Computed values

Al1 Bi1 O3 (Pmc21, orthorhombic), n-type carriers | r2SCAN + SOC | Seebeck coefficient at 900 K (doping 1e+18 per cm³) -587 μV/K | Seebeck coefficient at 900 K (doping 1e+19 per cm³) -390 μV/K | Seebeck coefficient at 900 K (doping 1e+20 per cm³) -200 μV/K | Seebeck coefficient at 900 K (doping 1e+21 per cm³) -66 μV/K
K3MoO3(PO4) (C2/m), electrons | r2SCAN + SOC (remark: The electrons are so heavy that they may hop rather than move in bands, which the calculation assumes) | Seebeck coefficient at 900 K (doping 1e+18 per cm³) -778 μV/K | Seebeck coefficient at 900 K (doping 1e+19 per cm³) -580 μV/K | Seebeck coefficient at 900 K (doping 1e+20 per cm³) -381 μV/K | Seebeck coefficient at 900 K (doping 1e+21 per cm³) -179 μV/K
Cu1 Pb1 Tm1 (P63mc, hexagonal), hole-type charge carriers | HSE06 | Seebeck coefficient at 900 K (doping 1e+18 per cm³) -26 μV/K | Seebeck coefficient at 900 K (doping 1e+19 per cm³) -26 μV/K | Seebeck coefficient at 900 K (doping 1e+20 per cm³) -25 μV/K | Seebeck coefficient at 900 K (doping 1e+21 per cm³) 1 μV/K
In5 Sb3 Sn1 Te1 (P1, triclinic), hole-type charge carriers | r2SCAN + SOC (remark: The undoped crystal's own electrons and holes change the coefficient by 10 μV/K or more up to 10¹⁹ per cm³ at 300 K, up to 10¹⁹ at 600 K and up to 10²⁰ at 900 K, and the second set's often at heavier doping and lower temperature too. Those values, of which some even have their sign reversed, hang on the gap, and on giving electrons and holes the same relaxation time. r2SCAN usually makes a gap too narrow. HSE06 gives these bands a gap of 0.12 eV) | Seebeck coefficient at 900 K (doping 1e+18 per cm³) -62 μV/K | Seebeck coefficient at 900 K (doping 1e+19 per cm³) 49 μV/K | Seebeck coefficient at 900 K (doping 1e+20 per cm³) 189 μV/K | Seebeck coefficient at 900 K (doping 1e+21 per cm³) 76 μV/K
Au1 O3 Sb1 (C2/m, monoclinic), n-type carriers | r2SCAN + SOC (remark: The undoped crystal's own electrons and holes change the coefficient by 10 μV/K or more up to 10²⁰ per cm³ at 300 K, up to 10²⁰ at 600 K and up to 10²⁰ at 900 K, and the second set's often at heavier doping and lower temperature too. Those values hang on the overlap, and on giving electrons and holes the same relaxation time. r2SCAN can close a real gap. HSE06 gives these bands a gap of 0.44 eV) | Seebeck coefficient at 900 K (doping 1e+18 per cm³) -33 μV/K | Seebeck coefficient at 900 K (doping 1e+19 per cm³) -36 μV/K | Seebeck coefficient at 900 K (doping 1e+20 per cm³) -61 μV/K | Seebeck coefficient at 900 K (doping 1e+21 per cm³) -49 μV/K
Ag2HgGeS4 (I-42m), electrons | HSE06 + SOC | Seebeck coefficient at 900 K (doping 1e+18 per cm³) -409 μV/K | Seebeck coefficient at 900 K (doping 1e+19 per cm³) -220 μV/K | Seebeck coefficient at 900 K (doping 1e+20 per cm³) -82 μV/K
Ni1 P1 Ta1 (Pnma, orthorhombic), n-type carriers | HSE06 + SOC | Seebeck coefficient at 900 K (doping 1e+18 per cm³) 4 μV/K | Seebeck coefficient at 900 K (doping 1e+19 per cm³) 3 μV/K | Seebeck coefficient at 900 K (doping 1e+20 per cm³) -10 μV/K | Seebeck coefficient at 900 K (doping 1e+21 per cm³) -74 μV/K
PdGeO4 (C2/m), holes | r2SCAN + SOC | Seebeck coefficient at 900 K (doping 1e+18 per cm³) 824 μV/K | Seebeck coefficient at 900 K (doping 1e+19 per cm³) 626 μV/K | Seebeck coefficient at 900 K (doping 1e+20 per cm³) 428 μV/K | Seebeck coefficient at 900 K (doping 1e+21 per cm³) 235 μV/K
Ag2 Se4 Si1 Sr1 (I222, orthorhombic), n-type carriers | HSE06 + SOC | Seebeck coefficient at 900 K (doping 1e+18 per cm³) -457 μV/K | Seebeck coefficient at 900 K (doping 1e+19 per cm³) -267 μV/K | Seebeck coefficient at 900 K (doping 1e+20 per cm³) -122 μV/K
CdSiSb2 (I-42d), holes | r2SCAN + SOC (remark: The undoped crystal's own electrons and holes change the coefficient by 10 μV/K or more up to 10¹⁹ per cm³ at 900 K, and the second set's often at heavier doping and lower temperature too. Those values hang on the gap, and on giving electrons and holes the same relaxation time. r2SCAN usually makes a gap too narrow. HSE06 gives these bands a gap of 0.84 eV) | Seebeck coefficient at 900 K (doping 1e+18 per cm³) 139 μV/K | Seebeck coefficient at 900 K (doping 1e+19 per cm³) 351 μV/K | Seebeck coefficient at 900 K (doping 1e+20 per cm³) 195 μV/K | Seebeck coefficient at 900 K (doping 1e+21 per cm³) 86 μV/K
Bi1 N1 Pr2 (P4/nmm, tetragonal), n-type carriers | r2SCAN + SOC (remark: The undoped crystal's own electrons and holes change the coefficient by 10 μV/K or more up to 10²⁰ per cm³ at 300 K, up to 10²⁰ at 600 K and up to 10²¹ at 900 K, and the second set's often at heavier doping and lower temperature too. Those values, of which some even have their sign reversed, hang on the overlap, and on giving electrons and holes the same relaxation time. r2SCAN can close a real gap. In the DFT code and without spin-orbit coupling, HSE06 gives these bands no gap) | Seebeck coefficient at 900 K (doping 1e+18 per cm³) -6 μV/K | Seebeck coefficient at 900 K (doping 1e+19 per cm³) -7 μV/K | Seebeck coefficient at 900 K (doping 1e+20 per cm³) -18 μV/K | Seebeck coefficient at 900 K (doping 1e+21 per cm³) -72 μV/K
HfAs2 (Pnma), electrons | r2SCAN + SOC (remark: The undoped crystal's own electrons and holes change the coefficient by 10 μV/K or more up to 10²¹ per cm³ at 300 K, up to 10²¹ at 600 K and up to 10²¹ at 900 K, and the second set's often at heavier doping and lower temperature too. Those values hang on the overlap, and on giving electrons and holes the same relaxation time. r2SCAN can close a real gap) | Seebeck coefficient at 900 K (doping 1e+18 per cm³) -10 μV/K | Seebeck coefficient at 900 K (doping 1e+19 per cm³) -11 μV/K | Seebeck coefficient at 900 K (doping 1e+20 per cm³) -17 μV/K | Seebeck coefficient at 900 K (doping 1e+21 per cm³) -48 μV/K
O7 Pd2 Sc2 (Fd-3m, cubic), hole-type charge carriers | r2SCAN + SOC | Seebeck coefficient at 900 K (doping 1e+18 per cm³) 852 μV/K | Seebeck coefficient at 900 K (doping 1e+19 per cm³) 656 μV/K | Seebeck coefficient at 900 K (doping 1e+20 per cm³) 457 μV/K | Seebeck coefficient at 900 K (doping 1e+21 per cm³) 260 μV/K
klockmannite CuSe (P63/mmc), electrons | r2SCAN + SOC (remark: The undoped crystal's own electrons and holes change the coefficient by 10 μV/K or more up to 10²¹ per cm³ at 300 K, up to 10²¹ at 600 K and up to 10²¹ at 900 K, and the second set's often at heavier doping and lower temperature too. Those values, of which some even have their sign reversed, hang on the overlap, and on giving electrons and holes the same relaxation time. r2SCAN can close a real gap) | Seebeck coefficient at 900 K (doping 1e+18 per cm³) 25 μV/K | Seebeck coefficient at 900 K (doping 1e+19 per cm³) 25 μV/K | Seebeck coefficient at 900 K (doping 1e+20 per cm³) 25 μV/K | Seebeck coefficient at 900 K (doping 1e+21 per cm³) 29 μV/K
Au1 F4 Na1 (I4/mcm, tetragonal), hole-type charge carriers | r2SCAN + SOC | Seebeck coefficient at 900 K (doping 1e+18 per cm³) 870 μV/K | Seebeck coefficient at 900 K (doping 1e+19 per cm³) 672 μV/K | Seebeck coefficient at 900 K (doping 1e+20 per cm³) 473 μV/K | Seebeck coefficient at 900 K (doping 1e+21 per cm³) 274 μV/K
Ca3 Ga4 O9 (Cmm2, orthorhombic), n-type carriers | HSE06 + SOC | Seebeck coefficient at 900 K (doping 1e+18 per cm³) -514 μV/K | Seebeck coefficient at 900 K (doping 1e+19 per cm³) -317 μV/K | Seebeck coefficient at 900 K (doping 1e+20 per cm³) -139 μV/K
Rb2 Se2 (P-62m, hexagonal), hole-type charge carriers | r2SCAN + SOC (remark: The undoped crystal's own electrons and holes change the coefficient by 10 μV/K or more up to 10¹⁹ per cm³ at 900 K, and the second set's often at heavier doping and lower temperature too. Those values hang on the gap, and on giving electrons and holes the same relaxation time. r2SCAN usually makes a gap too narrow. HSE06 gives these bands a gap of 1.74 eV) | Seebeck coefficient at 900 K (doping 1e+18 per cm³) 107 μV/K | Seebeck coefficient at 900 K (doping 1e+19 per cm³) 581 μV/K | Seebeck coefficient at 900 K (doping 1e+20 per cm³) 397 μV/K | Seebeck coefficient at 900 K (doping 1e+21 per cm³) 205 μV/K
cristobalite-type BAsO4 (I-4), electrons | r2SCAN + SOC | Seebeck coefficient at 900 K (doping 1e+18 per cm³) -584 μV/K | Seebeck coefficient at 900 K (doping 1e+19 per cm³) -387 μV/K | Seebeck coefficient at 900 K (doping 1e+20 per cm³) -199 μV/K | Seebeck coefficient at 900 K (doping 1e+21 per cm³) -64 μV/K
Rh6Sn5B2 (P-62m), holes | HSE06 + SOC | Seebeck coefficient at 900 K (doping 1e+18 per cm³) 4 μV/K | Seebeck coefficient at 900 K (doping 1e+19 per cm³) 4 μV/K | Seebeck coefficient at 900 K (doping 1e+20 per cm³) 5 μV/K | Seebeck coefficient at 900 K (doping 1e+21 per cm³) 8 μV/K
CuAu-ordered Ga2SbAs, hole-type charge carriers | r2SCAN + SOC (remark: The undoped crystal's own electrons and holes change the coefficient by 10 μV/K or more up to 10¹⁹ per cm³ at 600 K and up to 10¹⁹ at 900 K, and the second set's often at heavier doping and lower temperature too. Those values, of which some even have their sign reversed, hang on the gap, and on giving electrons and holes the same relaxation time. r2SCAN usually makes a gap too narrow. HSE06 gives these bands a gap of 0.47 eV) | Seebeck coefficient at 900 K (doping 1e+18 per cm³) -93 μV/K | Seebeck coefficient at 900 K (doping 1e+19 per cm³) 114 μV/K | Seebeck coefficient at 900 K (doping 1e+20 per cm³) 195 μV/K | Seebeck coefficient at 900 K (doping 1e+21 per cm³) 86 μV/K
Sr3TeS2 (P-3m1), holes | HSE06 + SOC | Seebeck coefficient at 900 K (doping 1e+18 per cm³) 592 μV/K | Seebeck coefficient at 900 K (doping 1e+19 per cm³) 394 μV/K | Seebeck coefficient at 900 K (doping 1e+20 per cm³) 202 μV/K | Seebeck coefficient at 900 K (doping 1e+21 per cm³) 75 μV/K
As1 Ca1 Zn1 (C2/m, monoclinic), hole-type charge carriers | r2SCAN + SOC (remark: The undoped crystal's own electrons and holes change the coefficient by 10 μV/K or more up to 10¹⁸ per cm³ at 600 K and up to 10¹⁹ at 900 K, and the second set's often at heavier doping and lower temperature too. Those values hang on the gap, and on giving electrons and holes the same relaxation time. r2SCAN usually makes a gap too narrow. HSE06 gives these bands a gap of 0.77 eV) | Seebeck coefficient at 900 K (doping 1e+18 per cm³) 94 μV/K | Seebeck coefficient at 900 K (doping 1e+19 per cm³) 379 μV/K | Seebeck coefficient at 900 K (doping 1e+20 per cm³) 242 μV/K | Seebeck coefficient at 900 K (doping 1e+21 per cm³) 85 μV/K
Ba2 O6 Te1 Zn1 (R-3m, rhombohedral), n-type carriers | HSE06 + SOC | Seebeck coefficient at 900 K (doping 1e+18 per cm³) -525 μV/K | Seebeck coefficient at 900 K (doping 1e+19 per cm³) -329 μV/K | Seebeck coefficient at 900 K (doping 1e+20 per cm³) -152 μV/K
Au1 Ba1 Se3 (P21/m, monoclinic), n-type carriers | HSE06 + SOC | Seebeck coefficient at 900 K (doping 1e+18 per cm³) -1 μV/K | Seebeck coefficient at 900 K (doping 1e+19 per cm³) -1 μV/K | Seebeck coefficient at 900 K (doping 1e+20 per cm³) 0 μV/K | Seebeck coefficient at 900 K (doping 1e+21 per cm³) 4 μV/K
K2PdSe2 (Immm), electrons | HSE06 + SOC | Seebeck coefficient at 900 K (doping 1e+18 per cm³) -706 μV/K | Seebeck coefficient at 900 K (doping 1e+19 per cm³) -508 μV/K | Seebeck coefficient at 900 K (doping 1e+20 per cm³) -310 μV/K | Seebeck coefficient at 900 K (doping 1e+21 per cm³) -118 μV/K
Ag1 Hf1 O5 V1 (C2/c, monoclinic), hole-type charge carriers | HSE06 + SOC (remark: The holes are so heavy that they may hop rather than move in bands, which the calculation assumes) | Seebeck coefficient at 900 K (doping 1e+18 per cm³) 818 μV/K | Seebeck coefficient at 900 K (doping 1e+19 per cm³) 620 μV/K | Seebeck coefficient at 900 K (doping 1e+20 per cm³) 421 μV/K | Seebeck coefficient at 900 K (doping 1e+21 per cm³) 220 μV/K
Ag1 I2 Tl1 (I4/mcm, tetragonal), hole-type charge carriers | r2SCAN + SOC | Seebeck coefficient at 900 K (doping 1e+18 per cm³) 760 μV/K | Seebeck coefficient at 900 K (doping 1e+19 per cm³) 563 μV/K | Seebeck coefficient at 900 K (doping 1e+20 per cm³) 366 μV/K | Seebeck coefficient at 900 K (doping 1e+21 per cm³) 178 μV/K
CuAu-ordered GaAlAs2 (P-4m2), electrons | HSE06 + SOC | Seebeck coefficient at 900 K (doping 1e+18 per cm³) -567 μV/K | Seebeck coefficient at 900 K (doping 1e+19 per cm³) -374 μV/K | Seebeck coefficient at 900 K (doping 1e+20 per cm³) -212 μV/K | Seebeck coefficient at 900 K (doping 1e+21 per cm³) -105 μV/K
M'-YTaO4, hole-type charge carriers | HSE06 + SOC | Seebeck coefficient at 900 K (doping 1e+18 per cm³) 804 μV/K | Seebeck coefficient at 900 K (doping 1e+19 per cm³) 606 μV/K | Seebeck coefficient at 900 K (doping 1e+20 per cm³) 409 μV/K | Seebeck coefficient at 900 K (doping 1e+21 per cm³) 228 μV/K
C6H2KN3O7 (P21/m, monoclinic), n-type carriers | r2SCAN + SOC (remark: The electrons are so heavy that they may hop rather than move in bands, which the calculation assumes) | Seebeck coefficient at 900 K (doping 1e+18 per cm³) -807 μV/K | Seebeck coefficient at 900 K (doping 1e+19 per cm³) -608 μV/K | Seebeck coefficient at 900 K (doping 1e+20 per cm³) -410 μV/K | Seebeck coefficient at 900 K (doping 1e+21 per cm³) -208 μV/K
CaP (P-62m), holes | HSE06 + SOC | Seebeck coefficient at 900 K (doping 1e+18 per cm³) 523 μV/K | Seebeck coefficient at 900 K (doping 1e+19 per cm³) 415 μV/K | Seebeck coefficient at 900 K (doping 1e+20 per cm³) 226 μV/K | Seebeck coefficient at 900 K (doping 1e+21 per cm³) 79 μV/K
As1 Be1 Na1 (P63/mmc, hexagonal), n-type carriers | r2SCAN + SOC | Seebeck coefficient at 900 K (doping 1e+18 per cm³) -755 μV/K | Seebeck coefficient at 900 K (doping 1e+19 per cm³) -557 μV/K | Seebeck coefficient at 900 K (doping 1e+20 per cm³) -360 μV/K | Seebeck coefficient at 900 K (doping 1e+21 per cm³) -174 μV/K